DFT results

Task: estimate the PET-MAD-S 1.6 (machine-learned potential) result for Ga5BP6 (Cm).
Answer: formation energy -0.44 eV/atom

Q: What does LAK give for cubic perovskite LiWO3 (Pm-3m) (remark: doubtful: it includes the strain energy of another functional's geometry)?
A: The formation energy is -2.24 eV/atom.

Task: estimate the SevenNet-0 (machine-learned potential) result for CuBiTe2 (P-4m2).
Answer: formation energy -0.15 eV/atom
Experimentally, CuBiTe2 (phase not stated) has a formation enthalpy of -61.3 kJ/mol (298 K, EMF).

Q: What does GGA-PBEsol give for WTiC2 (Pmm2)?
A: The formation energy is -0.15 eV/atom.

Task: estimate the GGA-PBE result for an isolated sheet of ZrSnSe4.
Answer: formation energy -0.80 eV/atom

Task: estimate the r²SCAN result for WVS2Se2 (P-6m2) (remark: doubtful: it includes the strain energy of another functional's geometry).
Answer: formation energy -0.86 eV/atom

Q: What does PET-MAD-S 1.6 (machine-learned potential) give for WAs (P63mc)?
A: The formation energy is 0.49 eV/atom.

Task: estimate the rSCAN result for HfCl3 (P63/mcm) (remark: doubtful: it includes the strain energy of another functional's geometry).
Answer: formation energy -1.97 eV/atom
In experiments on HfCl3 (phase not stated), the formation enthalpy is -195 kcal/mol (298 K).

Q: What does PET-OMAD-S (machine-learned potential) give for TaVN2 (P-6)?
A: The formation energy is -1.26 eV/atom.

Q: What does LDA give for SnHgSTe (Pmm2) (remark: doubtful: it includes the strain energy of another functional's geometry)?
A: The formation energy is -0.21 eV/atom.

Q: What does r²SCAN+rVV10 give for VTa (R-3m) (remark: doubtful: it includes the strain energy of another functional's geometry)?
A: The formation energy is 0.34 eV/atom.

Q: What does PET-OMat-S (machine-learned potential) give for TiCoCuPt (P4mm)?
A: The formation energy is -0.27 eV/atom.

Q: What does GGA-PBE give for Sn2CS2 (I4/mmm) (remark: doubtful: it includes the strain energy of another functional's geometry)?
A: The formation energy is 0.64 eV/atom.

Q: What does GGA-PBE give for ordered NaTa0.5Nb0.5O3 (R3) (remark: doubtful: it includes the strain energy of another functional's geometry)?
A: The formation energy is -2.57 eV/atom.

Q: What does AM05 give for ordered MgSi0.5Ge0.5O3 (R3)?
A: The formation energy is -2.35 eV/atom.

Q: What does GGA-PBEsol give for LaBi2AlO6 (Pmn21)?
A: The formation energy is -2.14 eV/atom.

Q: What does PET-OMat-S (machine-learned potential) give for Ag3Pd3Sn2 (Pmm2)?
A: The formation energy is -0.25 eV/atom.

Q: What does GGA-PBE give for SnGeSiN4 (Cm) (remark: doubtful: it includes the strain energy of another functional's geometry)?
A: The formation energy is -0.01 eV/atom.

Q: What does r²SCAN give for BaCuO2 (Cmcm)?
A: The formation energy is -1.88 eV/atom.

Task: estimate the GGA-PBEsol result for Ag3Cu3Sn2 (Pm).
Answer: formation energy 0.05 eV/atom

Task: estimate the GGA-PBE result for WO2S (P4/mmm).
Answer: formation energy -1.41 eV/atom

Task: estimate the GGA-PBE result for NbTi3O8 (C2/m) (remark: doubtful: it includes the strain energy of another functional's geometry).
Answer: formation energy -2.90 eV/atom

Task: estimate the LAK result for ZrSi3O8 (C2) (remark: doubtful: it includes the strain energy of another functional's geometry).
Answer: formation energy -3.13 eV/atom

Q: What does PBE+D3(BJ) give for SnS2 (I-42d)?
A: The formation energy is -0.42 eV/atom.
In experiments on SnS2 (hexagonal, P-3m1), the formation enthalpy is -0.5307 eV/atom (298.15 K).